Relaxed structures from a DFT study of the etch step (*Si)3CH + HF(g) → (*Si)3CF + H2(g) (HF replacing H) on 4H-SiC(000-1), with one H on each top C atom

They can include metastable forms, forms that only their symmetry keeps from distorting, and reference structures, such as a clean host or a free molecule. Many lattices were held, and may come from another functional. Learned potentials proposed many of the starting structures, and made any amorphous part.

A slab (48 C, 1 F, 25 H and 48 Si atoms), relaxed in r2SCAN+rVV10 with the first 36 atoms held:
122
Lattice="10.6518 0 0 -5.3259 9.2248 0 0 0 25" pbc="T T F"
H 0 0 6
H 5.326 0 6
H 2.663 1.537 6
H 7.989 1.537 6
H 0 3.075 6
H 5.326 3.075 6
H -2.663 4.612 6
H 2.663 4.612 6
H 0 6.15 6
H 5.326 6.15 6
H -2.663 7.687 6
H 2.663 7.687 6
Si 0 0 7.491
Si 5.326 0 7.491
Si 2.663 1.537 7.491
Si 7.989 1.537 7.491
Si 0 3.075 7.491
Si 5.326 3.075 7.491
Si -2.663 4.612 7.491
Si 2.663 4.612 7.491
Si 0 6.15 7.491
Si 5.326 6.15 7.491
Si -2.663 7.687 7.491
Si 2.663 7.687 7.491
C 3.551 0 8.114
C 8.877 0 8.114
C 0.888 1.537 8.114
C 6.214 1.537 8.114
C -1.775 3.075 8.114
C 3.551 3.075 8.114
C 0.888 4.612 8.114
C 6.213 4.612 8.114
C -1.775 6.15 8.114
C 3.551 6.15 8.114
C -4.438 7.687 8.114
C 0.888 7.687 8.114
Si 3.551 0 10.004
Si 8.877 0 10.004
Si 0.888 1.537 10.004
Si 6.213 1.537 10.004
Si -1.775 3.075 10.003
Si 3.55 3.075 10.004
Si 0.888 4.612 10.004
Si 6.213 4.612 10.004
Si 3.55 6.15 10.004
Si -1.775 6.15 10.004
Si -4.439 7.688 10.004
Si 0.888 7.687 10.004
C 0 0 10.639
C 5.325 0 10.637
C 2.663 1.537 10.638
C 7.989 1.538 10.638
C 0 3.076 10.638
C 5.327 3.075 10.639
C -2.663 4.612 10.637
C 2.663 4.613 10.637
C 0 6.149 10.639
C 5.326 6.15 10.637
C -2.663 7.687 10.637
C 2.663 7.687 10.638
Si 0 0 12.521
Si 5.326 0 12.518
Si 2.663 1.537 12.519
Si 7.989 1.537 12.521
Si 0 3.074 12.521
Si 5.325 3.075 12.522
Si -2.663 4.612 12.519
Si 2.663 4.613 12.518
Si 5.324 6.149 12.519
Si 0 6.151 12.522
Si -2.662 7.689 12.519
Si 2.664 7.687 12.519
C 7.101 -0.001 13.147
C 4.438 1.537 13.15
C 1.776 3.075 13.147
C 4.438 4.612 13.15
C 1.776 6.15 13.15
C -3.551 6.15 13.145
C 1.775 0 13.15
C -0.888 1.538 13.152
C 7.102 3.075 13.153
C -0.889 4.612 13.153
C -0.887 7.688 13.15
C 4.439 7.687 13.15
Si -0.885 1.533 15.042
Si 4.438 1.536 15.04
Si 1.778 3.074 15.035
Si 7.095 3.072 15.043
Si -0.882 4.616 15.043
Si 4.437 4.612 15.04
Si 1.777 6.149 15.04
Si -3.552 6.153 15.031
Si -0.887 7.688 15.041
Si 4.439 7.686 15.04
Si -3.55 9.223 15.041
Si 1.775 9.222 15.035
C 5.328 0 15.635
C 2.662 1.537 15.634
C 7.988 1.534 15.637
C 0.003 3.074 15.637
C 5.324 3.074 15.636
C -2.664 4.613 15.636
C 2.662 4.611 15.635
C 5.328 6.148 15.633
C 0.002 6.151 15.637
C -2.662 7.684 15.633
C 2.664 7.687 15.634
C -5.325 9.222 15.637
H 5.331 0 16.738
H 2.661 1.54 16.737
H 7.967 1.485 16.739
H 0.055 3.067 16.739
H 5.324 3.073 16.739
H 2.661 4.608 16.737
H -2.705 4.685 16.737
H 5.332 6.149 16.736
H 0.003 6.151 16.74
H -2.666 7.682 16.736
H 2.662 7.69 16.737
H -5.325 9.223 16.74
H 8.803 3.193 17.597
F 8.843 3.118 18.522

A slab (48 C, 1 F, 25 H and 48 Si atoms), relaxed in r2SCAN+rVV10 with the first 36 atoms held:
122
Lattice="10.6518 0 0 -5.3259 9.2248 0 0 0 25" pbc="T T F"
H 0 0 6
H 5.326 0 6
H 2.663 1.537 6
H 7.989 1.537 6
H 0 3.075 6
H 5.326 3.075 6
H -2.663 4.612 6
H 2.663 4.612 6
H 0 6.15 6
H 5.326 6.15 6
H -2.663 7.687 6
H 2.663 7.687 6
Si 0 0 7.491
Si 5.326 0 7.491
Si 2.663 1.537 7.491
Si 7.989 1.537 7.491
Si 0 3.075 7.491
Si 5.326 3.075 7.491
Si -2.663 4.612 7.491
Si 2.663 4.612 7.491
Si 0 6.15 7.491
Si 5.326 6.15 7.491
Si -2.663 7.687 7.491
Si 2.663 7.687 7.491
C 3.551 0 8.114
C 8.877 0 8.114
C 0.888 1.537 8.114
C 6.214 1.537 8.114
C -1.775 3.075 8.114
C 3.551 3.075 8.114
C 0.888 4.612 8.114
C 6.213 4.612 8.114
C -1.775 6.15 8.114
C 3.551 6.15 8.114
C -4.438 7.687 8.114
C 0.888 7.687 8.114
Si 3.551 0.001 10.004
Si 0.888 1.536 10.004
Si 6.213 1.537 10.004
Si -1.775 3.074 10.003
Si 3.55 3.075 10.004
Si 0.888 4.612 10.004
Si 6.213 4.612 10.003
Si 3.55 6.15 10.004
Si -1.775 6.15 10.003
Si -4.438 7.688 10.004
Si 0.889 7.688 10.004
Si 3.551 9.223 10.004
C 0 0 10.639
C 5.326 0 10.639
C 2.663 1.537 10.639
C 7.989 1.537 10.637
C 0.001 3.075 10.637
C 5.326 3.074 10.637
C -2.663 4.612 10.633
C 2.663 4.612 10.639
C 0 6.15 10.637
C 5.326 6.15 10.638
C -2.663 7.687 10.638
C 2.663 7.687 10.639
Si 5.327 0.001 12.521
Si 2.663 1.537 12.522
Si 7.991 1.534 12.519
Si 0.002 3.071 12.519
Si 5.322 3.075 12.519
Si -2.663 4.612 12.513
Si 2.662 4.612 12.521
Si 5.323 6.149 12.52
Si 0.002 6.153 12.519
Si -2.66 7.69 12.52
Si 2.663 7.687 12.522
Si -5.325 9.224 12.521
C 7.102 3.076 13.141
C -0.888 4.612 13.141
C -3.549 6.147 13.143
C 1.776 -0.001 13.152
C 7.102 0 13.152
C -0.887 1.537 13.151
C 4.439 1.538 13.152
C 1.775 3.074 13.152
C 4.438 4.612 13.151
C 1.775 6.15 13.151
C -0.887 7.687 13.151
C 4.439 7.687 13.152
Si 1.775 0 15.044
Si -0.888 1.538 15.045
Si 4.438 1.536 15.043
Si 1.777 3.075 15.044
Si 7.091 3.056 15.026
Si -0.866 4.612 15.025
Si 4.44 4.612 15.044
Si 1.777 6.149 15.043
Si -3.561 6.167 15.029
Si -0.888 7.685 15.044
Si 4.438 7.688 15.044
Si 1.775 9.224 15.043
C 0 0 15.638
C 2.664 1.537 15.637
C 7.988 1.537 15.637
C 0.001 3.075 15.637
C 5.327 3.073 15.636
C -2.662 4.611 15.606
C 2.664 4.612 15.637
C 0.001 6.148 15.636
C 5.326 6.15 15.637
C -2.663 7.687 15.637
C 2.662 7.687 15.636
C 0 9.223 15.637
H 2.664 1.539 16.74
H 7.981 1.552 16.74
H -0.008 3.089 16.739
H 5.341 3.074 16.738
H 2.665 4.613 16.74
H -0.007 6.136 16.738
H 5.341 6.15 16.739
H -2.67 7.673 16.739
H 2.659 7.688 16.739
H -5.324 9.222 16.741
H -0.001 9.223 16.74
F -2.655 4.602 17.071
H 7.112 6.105 18.828
H 6.797 6.658 19.218

A slab (48 C, 1 F, 25 H and 48 Si atoms), relaxed in r2SCAN+rVV10 with the first 36 atoms held:
122
Lattice="10.6518 0 0 -5.3259 9.2248 0 0 0 25" pbc="T T F"
H 0 0 6
H 5.326 0 6
H 2.663 1.537 6
H 7.989 1.537 6
H 0 3.075 6
H 5.326 3.075 6
H -2.663 4.612 6
H 2.663 4.612 6
H 0 6.15 6
H 5.326 6.15 6
H -2.663 7.687 6
H 2.663 7.687 6
Si 0 0 7.491
Si 5.326 0 7.491
Si 2.663 1.537 7.491
Si 7.989 1.537 7.491
Si 0 3.075 7.491
Si 5.326 3.075 7.491
Si -2.663 4.612 7.491
Si 2.663 4.612 7.491
Si 0 6.15 7.491
Si 5.326 6.15 7.491
Si -2.663 7.687 7.491
Si 2.663 7.687 7.491
C 3.551 0 8.114
C 8.877 0 8.114
C 0.888 1.537 8.114
C 6.214 1.537 8.114
C -1.775 3.075 8.114
C 3.551 3.075 8.114
C 0.888 4.612 8.114
C 6.213 4.612 8.114
C -1.775 6.15 8.114
C 3.551 6.15 8.114
C -4.438 7.687 8.114
C 0.888 7.687 8.114
Si 3.551 0 10.004
Si 8.877 0 10.005
Si 0.888 1.538 10.005
Si 6.214 1.537 10.005
Si -1.775 3.075 10.005
Si 3.551 3.075 10.005
Si 0.888 4.612 10.005
Si 6.214 4.612 10.005
Si -1.776 6.15 10.005
Si 3.551 6.15 10.004
Si -4.438 7.688 10.005
Si 0.888 7.687 10.005
C 0 0.001 10.639
C 5.326 0 10.637
C 2.663 1.537 10.638
C 7.989 1.538 10.639
C 0 3.075 10.639
C 5.326 3.075 10.639
C -2.663 4.612 10.639
C 2.664 4.613 10.637
C 0 6.149 10.639
C 5.326 6.15 10.637
C -2.663 7.688 10.637
C 2.663 7.687 10.638
Si 0 0 12.522
Si 5.325 0 12.52
Si 2.663 1.537 12.521
Si 7.989 1.538 12.522
Si 0 3.075 12.523
Si 5.325 3.075 12.523
Si -2.663 4.612 12.522
Si 2.664 4.613 12.52
Si 0 6.15 12.522
Si 5.325 6.15 12.52
Si -2.663 7.688 12.52
Si 2.663 7.686 12.521
C 7.101 -0.001 13.147
C 1.777 3.075 13.148
C -3.551 6.151 13.147
C 1.775 0 13.151
C -0.888 1.538 13.154
C 4.438 1.537 13.152
C 7.102 3.075 13.156
C -0.888 4.612 13.155
C 4.438 4.613 13.151
C 1.775 6.15 13.151
C -0.888 7.687 13.151
C 4.438 7.687 13.151
Si 1.776 -0.001 15.042
Si -0.884 1.533 15.045
Si 4.437 1.536 15.043
Si 1.779 3.075 15.035
Si 7.094 3.074 15.046
Si -0.883 4.617 15.045
Si 4.437 4.613 15.042
Si -3.553 6.153 15.034
Si 1.776 6.15 15.042
Si -0.888 7.688 15.042
Si 4.439 7.687 15.042
Si 1.774 9.222 15.035
C 5.327 0 15.636
C 2.662 1.537 15.636
C 7.988 1.535 15.639
C 0.003 3.075 15.638
C 5.322 3.075 15.64
C -2.664 4.614 15.639
C 2.662 4.612 15.636
C 5.327 6.149 15.636
C 0.001 6.152 15.639
C -2.663 7.685 15.635
C 2.664 7.688 15.635
C -5.324 9.223 15.639
H 2.66 1.542 16.739
H 7.961 1.478 16.741
H 0.056 3.074 16.739
H 5.32 3.075 16.743
H 2.66 4.607 16.738
H -2.701 4.684 16.74
H 0.002 6.152 16.742
H 5.331 6.152 16.739
H -2.666 7.682 16.738
H 2.662 7.692 16.738
H -5.324 9.223 16.742
H 0.005 9.222 16.739
H 8.783 3.138 17.56
F -1.773 3.085 18.483

A slab (48 C, 1 F, 25 H and 48 Si atoms), relaxed in r2SCAN+rVV10 with the first 36 atoms held:
122
Lattice="10.6518 0 0 -5.3259 9.2248 0 0 0 25" pbc="T T F"
H 0 0 6
H 5.326 0 6
H 2.663 1.537 6
H 7.989 1.537 6
H 0 3.075 6
H 5.326 3.075 6
H -2.663 4.612 6
H 2.663 4.612 6
H 0 6.15 6
H 5.326 6.15 6
H -2.663 7.687 6
H 2.663 7.687 6
Si 0 0 7.491
Si 5.326 0 7.491
Si 2.663 1.537 7.491
Si 7.989 1.537 7.491
Si 0 3.075 7.491
Si 5.326 3.075 7.491
Si -2.663 4.612 7.491
Si 2.663 4.612 7.491
Si 0 6.15 7.491
Si 5.326 6.15 7.491
Si -2.663 7.687 7.491
Si 2.663 7.687 7.491
C 3.551 0 8.114
C 8.877 0 8.114
C 0.888 1.537 8.114
C 6.214 1.537 8.114
C -1.775 3.075 8.114
C 3.551 3.075 8.114
C 0.888 4.612 8.114
C 6.213 4.612 8.114
C -1.775 6.15 8.114
C 3.551 6.15 8.114
C -4.438 7.687 8.114
C 0.888 7.687 8.114
Si 3.551 0 10.005
Si 8.877 0 10.004
Si 0.888 1.537 10.004
Si 6.214 1.537 10.005
Si -1.775 3.075 10.005
Si 3.55 3.075 10.004
Si 0.888 4.612 10.005
Si 6.214 4.612 10.005
Si -1.775 6.15 10.004
Si 3.551 6.15 10.005
Si -4.438 7.688 10.005
Si 0.888 7.687 10.004
C 0 0 10.638
C 5.326 0 10.638
C 2.663 1.537 10.638
C 7.989 1.537 10.638
C 0 3.075 10.638
C 5.326 3.075 10.638
C -2.663 4.613 10.638
C 2.663 4.612 10.638
C 0 6.15 10.638
C 5.327 6.15 10.639
C -2.663 7.687 10.639
C 2.663 7.687 10.638
Si 0 0 12.52
Si 5.326 0 12.521
Si 2.663 1.538 12.521
Si 7.989 1.537 12.521
Si 0.001 3.074 12.521
Si 5.325 3.075 12.521
Si -2.662 4.611 12.52
Si 2.663 4.612 12.521
Si 5.325 6.15 12.522
Si 0.001 6.15 12.52
Si -2.662 7.688 12.522
Si 2.663 7.687 12.521
C 1.775 0 13.15
C 7.101 3.075 13.149
C -0.887 4.613 13.149
C 7.101 0 13.151
C -0.888 1.537 13.151
C 4.438 1.537 13.151
C 1.776 3.075 13.151
C 4.438 4.612 13.151
C -3.55 6.149 13.154
C 1.775 6.15 13.151
C -0.887 7.687 13.15
C 4.439 7.687 13.15
Si 1.774 0.002 15.04
Si 7.101 0 15.042
Si -0.888 1.537 15.042
Si 4.438 1.537 15.042
Si 1.775 3.075 15.042
Si 7.099 3.071 15.038
Si -0.884 4.613 15.037
Si 4.436 4.611 15.041
Si 1.776 6.15 15.042
Si -3.552 6.152 15.041
Si -0.885 7.688 15.041
Si 4.437 7.69 15.04
C 0 0 15.636
C 5.326 0 15.637
C 2.663 1.537 15.637
C 7.989 1.538 15.636
C -0.001 3.076 15.636
C 5.326 3.075 15.636
C -2.662 4.611 15.637
C 2.663 4.613 15.636
C -0.001 6.15 15.635
C 5.324 6.15 15.639
C -2.662 7.689 15.639
C 2.663 7.687 15.636
H 2.663 1.536 16.739
H 7.988 1.54 16.739
H -0.002 3.079 16.739
H 5.327 3.076 16.739
H -2.628 4.551 16.74
H 2.663 4.612 16.739
H -0.001 6.149 16.739
H 5.289 6.157 16.742
H -2.65 7.723 16.742
H 2.665 7.687 16.739
H -5.324 9.222 16.739
H 0 9.223 16.74
H -3.449 5.987 17.824
F 7.118 6.119 18.737
